rhombohedral Bi2Te3 [R-3m], Na replacing Bi (Na_Bi) by r2SCAN+rVV10 => Bader charge of the Na atom (defect charge -2) 0.83 e